| compound | space group | theory | result |
|---|---|---|---|
| AgCa$_3$P | #62 | r2SCAN+rVV10 | ρλ along the worst axis 41.9 ×10⁻¹⁶ Ω m² |
| Y2NiZnSi2 | Pmm2 | r²SCAN | ρλ along the worst axis 18.2 ×10⁻¹⁶ Ω m² |
| La$_5$Pb$_3$S | #193 | r²SCAN | ρλ along the worst axis 83.9 ×10⁻¹⁶ Ω m²; spin polarization of the current 71 % |
| Ge$_3$Rh$_6$SiY | #187 | r²SCAN | ρλ along the worst axis 22.2 ×10⁻¹⁶ Ω m² |
| CrMgRh$_6$ | #123 | r²SCAN | ρλ along the worst axis 12.0 ×10⁻¹⁶ Ω m² |
| Ga$_3$Pd$_2$ | #164 | r²SCAN | ρλ along the worst axis 20.1 ×10⁻¹⁶ Ω m² |
| Hf$_2$N$_4$YZr | #74 | r²SCAN | ρλ along the worst axis 12.5 ×10⁻¹⁶ Ω m² |
| AuCuMgPd | #47 | r²SCAN | ρλ along the worst axis 22.0 ×10⁻¹⁶ Ω m² |